When the reaction B-O + H2S → B-SH + H-O of one molecule with one B-O bond in BPSG with an atomic ratio B:P:Si = 3:2:14 (modeled as Si28B6P4O75) (at one 1.36 Å bond picked for a low product, with the attacked B bonded to 3 O, and the leaving O to 1 B and 1 Si at an angle of 149° to the bond, in the product) is calculated with r2SCAN+rVV10 (remark: the glass is a bond-switching model; other bonds change too), the net atomic charge on the attacked B (Bader) is 2.21 e, the Bader charge q(O) of the leaving atom is -1.48 e, the Bader charge on the S atom of the molecule is -0.54 e and the partial charge (Bader) on the transferred H is 0.66 e.